First-principles data

[PBE, for the best-conducting or the mean polarisation] orthorhombic ScIn2Sn2 (Cmmm), wavelength: 300, thickness: 10: lowest plasmon energy (best-conducting or mean polarization) = 12.43 eV
[PBEsol, for the best-conducting or the mean polarisation] Ca2ZnAl3 (R-3m), wavelength: 555, thickness: 10: lowest plasmon energy (best-conducting or mean polarization) = 12.56 eV
[PBEsol, for the best-conducting or the mean polarisation] orthorhombic InSn4 (Cmmm), wavelength: 532, thickness: 10: lowest plasmon energy (best-conducting or mean polarization) = 12.95 eV
[r2SCAN, for the best-conducting or the mean polarisation] Mg2Ru2Ge (I4/mmm) (remark: above a zero of ε1 at 1.44 eV that is too damped to count): lowest plasmon energy (best-conducting or mean polarization) = 18.82 eV